DFT results

r²SCAN run on ScTaAg (P4/nmm, tetragonal) finished: states at Fermi level with spin-orbit coupling = 0.58 per eV per atom
r²SCAN run on CaIrInGa (Cmc2_1, orthorhombic) finished: states at Fermi level with spin-orbit coupling = 0.50 per eV per atom
r²SCAN run on La3Ag4Au4 (Immm) finished: states at Fermi level with spin-orbit coupling = 0.52 per eV per atom
r²SCAN run on Mg4Pt2GaAl (P-6m2, hexagonal) finished: states at Fermi level with spin-orbit coupling = 0.25 per eV per atom
r²SCAN run on VFe4Au (F-43m, cubic) finished: states at Fermi level with spin-orbit coupling = 0.65 per eV per atom
r²SCAN+rVV10 run on La4Bi3Se (P2/c) finished: states at Fermi level with spin-orbit coupling = 0.34 per eV per atom
r²SCAN run on LaY2PuS4 (P2/m, monoclinic) finished: states at Fermi level with spin-orbit coupling = 0.58 per eV per atom
r²SCAN run on Y2AuGe (P2_1/m, monoclinic) finished: states at Fermi level with spin-orbit coupling = 0.67 per eV per atom
r²SCAN run on HfZn2Si (P4/mmm, tetragonal) finished: states at Fermi level with spin-orbit coupling = 0.28 per eV per atom, cohesive energy with spin-orbit coupling = 3.72 eV/atom
r²SCAN run on NiIr2S4 (Fd-3m, cubic) finished: states at Fermi level with spin-orbit coupling = 0.46 per eV per atom, cohesive energy with spin-orbit coupling = 4.64 eV/atom
r²SCAN run on ScHfAu6 (C2/m) finished: states at Fermi level with spin-orbit coupling = 0.40 per eV per atom
r²SCAN run on Mg2AuGa3 (Pmm2, orthorhombic) finished: states at Fermi level with spin-orbit coupling = 0.27 per eV per atom
r²SCAN run on FePt3 (Pmmn, orthorhombic) finished: states at Fermi level with spin-orbit coupling = 0.70 per eV per atom, cohesive energy with spin-orbit coupling = 5.23 eV/atom
r²SCAN run on YbP5 (P21) finished: states at Fermi level with spin-orbit coupling = 0.58 per eV per atom
r²SCAN run on Li4PaO5 (I4/m, tetragonal) finished: states at Fermi level with spin-orbit coupling = 0.35 per eV per atom
r²SCAN run on Zr2TaZn6 (P6/mmm) finished: states at Fermi level with spin-orbit coupling = 0.68 per eV per atom, cohesive energy with spin-orbit coupling = 3.27 eV/atom
r²SCAN run on Cr5Ir6Ga (Immm, orthorhombic) finished: states at Fermi level with spin-orbit coupling = 0.88 per eV per atom
r²SCAN run on ScMgRhPt (F-43m, cubic) finished: states at Fermi level with spin-orbit coupling = 0.27 per eV per atom, cohesive energy with spin-orbit coupling = 5.03 eV/atom
r²SCAN run on CrAu14In (Amm2) finished: states at Fermi level with spin-orbit coupling = 0.31 per eV per atom
r²SCAN run on SrMnIrGe2 (I-4m2, tetragonal) finished: states at Fermi level with spin-orbit coupling = 0.37 per eV per atom
r²SCAN run on Ta4WRh (P4/mmm, tetragonal) finished: states at Fermi level with spin-orbit coupling = 0.59 per eV per atom, cohesive energy with spin-orbit coupling = 7.39 eV/atom
r²SCAN+rVV10 run on Cu2SbSe3 (C2/m) finished: states at Fermi level with spin-orbit coupling = 0.54 per eV per atom
r²SCAN run on Ra2CaReO6 (Fm-3m, cubic) finished: states at Fermi level with spin-orbit coupling = 0.30 per eV per atom
r²SCAN+rVV10 run on Rb2Tl2Te2S (C2/m, monoclinic) finished: states at Fermi level with spin-orbit coupling = 0.06 per eV per atom
r²SCAN+rVV10 run on Sr3PtBi3 (C2/m) finished: states at Fermi level with spin-orbit coupling = 0.49 per eV per atom
r²SCAN+rVV10 run on CuMnSnTe3 (P2_1/m, monoclinic) finished: states at Fermi level with spin-orbit coupling = 0.31 per eV per atom
r²SCAN run on Ba2YSnO6 (Fm-3m, cubic) finished: states at Fermi level with spin-orbit coupling = 0.52 per eV per atom
r²SCAN run on Ba2IrGa7 (P-4m2) finished: states at Fermi level with spin-orbit coupling = 0.38 per eV per atom
r²SCAN run on ordered Ta0.5Nb2.5C2 (C2/m, monoclinic) finished: states at Fermi level with spin-orbit coupling = 0.29 per eV per atom, cohesive energy with spin-orbit coupling = 7.59 eV/atom
r²SCAN run on Mn2TaAl (P4/mmm) finished: states at Fermi level with spin-orbit coupling = 0.59 per eV per atom, cohesive energy with spin-orbit coupling = 4.55 eV/atom
r²SCAN run on La2Au4InSi3 (P-4m2, tetragonal) finished: states at Fermi level with spin-orbit coupling = 0.33 per eV per atom
r²SCAN run on Ag4Au8Ga (Pmm2, orthorhombic) finished: states at Fermi level with spin-orbit coupling = 0.26 per eV per atom